| compound | symmetry | theory | μ_0M_s [T] | spin polarization at the Fermi level [%] |
|---|---|---|---|---|
| LaFeGeN | P4/nmm, #129 | r2SCAN | 0.39 | 15 |
| sodium manganese chromium sulfide Na3Mn3CrS8 | R-3m, #166 | r2SCAN | 0.57 | 100 |
| Hf2ZrTaCo8 | R3m | r2SCAN | 0.64 | 33 |
| Eu-Al compound EuAl | Pmmn, #59 | r2SCAN | 1.58 | 58 |